Computed values

r²SCAN gives HfTi2N4 (Pnma) a heat of formation of -1.69 eV per atom.